Crystal, Case, Theory, Remark, ¹⁷O C_Q [MHz], EFG tensor asymmetry
amorphous InGaZnO4 (cooled at 270 K/ps), "O atom (bonded to 1 Ga and 3 Zn; 2.51 Å from the defect) at interstitial H (charge -1; as H on metal; nearest metals Ga at 1.8 Å, Zn at 1.8 Å, Zn at 2.0 Å, Ga at 2.7 Å and In at 3.5 Å)", r²SCAN, such values missed their lab check; a learned potential made the glass; usually not the lowest form at this charge, -3.95, 0.42